Computed values

fluorinated monoclinic HfO2(001), with 7.6 bridging F per nm², surface Hf atom (bonded to 4 O and 2 F, and to Cl of the adsorbate; 1.1 Å below the adsorbate-free surface's top heavy atom) beside intact adsorbed TiCl4, coverage 0.95 per nm²; HSE06 ΔSCF on r2SCAN+rVV10 geometries (remark: its lab check passed, but had no case like this; one of several forms of this termination; the surface is metastable, as it has a lower form; less sure for a transition metal in a compound); Hf 4f7/2 core-level shift with respect to the substrate line: 0.53 eV